First-principles data

triclinic Hg3ZnPt4Hf4 in No. 2 by PBEsol (remark: doubtful: the cell and its end members may not have kept one structure) => energy relative to the composition-weighted average of HfPtZn and HfPtHg in their Cmcm forms 5.153 meV/atom